DFT results

formula; space group; measured; theory; formation energy per atom [eV per atom]
C₃₄H₂₈N₆O₂; P1̄, #2; -; r²SCAN+rVV10; -0.04
Au₁₃Si₂; P1̄, #2; -; r2SCAN; 0.05
K₃P₂; C2/c, #15; -; r²SCAN+rVV10; -0.47
Cu₂MgO₄; Fd3̄m, #227; -; r2SCAN; -1.27
GdThAu₂; Pmn2₁, #31; -; r2SCAN; -0.77
Y2CoTiO6; P21/c; -; r²SCAN+U; -3.28
CuC3H6S3I; P-1; -; r²SCAN+rVV10; -0.09
C₁₇H₁₉Co; P2₁, #4; -; r²SCAN+rVV10; 0.01
C8H22I6N2Pb; P21/c; -; r²SCAN+rVV10; -0.27
C₁₂H₃₂S₂Si₄; P1̄, #2; -; r²SCAN+rVV10; -0.17
ScPt2; I41/amd; -; r2SCAN; -1.22
K₂CrCl₄; I4/mmm, #139; K2CrCl4 (phase not stated): formation enthalpy -303.6 kcal/mol, or -1.881 eV/atom; r²SCAN+U+rVV10; -1.86
Y6Rh2Al; Immm; -; r2SCAN; -0.57
W₂CrMn₃; R3̄m, #166; -; r2SCAN; 0.16
Na₂BaMnF₆; R3, #146; -; r²SCAN+U; -3.28
RhAgZn4; C2/m; -; r2SCAN; -0.19
Fe₅RhPd₄; P4/mmm, #123; -; r2SCAN; -0.12
Nb₄Ir₅Al; P4/mmm, #123; -; r2SCAN; -0.70
Sr₂Pt₂Bi₃; C2/m, #12; -; r²SCAN+rVV10; -0.64
Hf3Pd; Cmcm; -; r2SCAN; -0.33
BaMg₂AgAu₄; R3̄m, #166; -; r2SCAN; -0.51
Rb₂In₂As₃; C2/m, #12; -; r²SCAN+rVV10; -0.49
Fr₂GaAlSe₄; C2, #5; -; r²SCAN+rVV10; -1.24
Ag₂Au₂Zn; C2/c, #15; -; r2SCAN; -0.10
Cs2Rb3F6; C2/m; -; r2SCAN; -2.56
Sr₆Gd₂Al₄O₁₅; C2, #5; -; r2SCAN; -3.31
Ca2MnO4; Cmce; -; r²SCAN+U; -2.78
CaCuAgSn₂; I4̄m2, #119; -; r2SCAN; -0.27
Na3SiO3(OH)·H2O; P21/c; -; r2SCAN; -1.91
La₂Ir₄InSb₃; P4̄m2, #115; -; r2SCAN; -0.73
AuZnGe; F4̄3m, #216; -; r2SCAN; -0.06
Zr₂CBi; R3̄m, #166; -; r2SCAN; -0.71